Simulation summary

OFR2 predicts that CuF6Tc (R-3) (biaxially strained by +1.5% in the (0001) plane) has a computed energy band gap of 0.00 eV.
OFR2 gives MgO3Sn2 (P3m1) a computed energy band gap of 1.14 eV.
r²SCAN gives InSbSn (R3m) a computed energy band gap of 0.00 eV.
RS-DDH predicts that Ag2CuF4 (Cmce) has a computed energy band gap of 3.41 eV.
LDA gives CdMg3SeTe4Zn (Cm) a computed energy band gap of 1.12 eV.
r²SCAN predicts that Sc3Ge4 (Cmcm) has a computed energy band gap of 0.00 eV.
HSE06 gives Cs3O4Tc (I-42m) a computed energy band gap of 2.16 eV.
HSE06 predicts that Fe2GeNi9 (P4/mmm) has a computed energy band gap of 0.00 eV.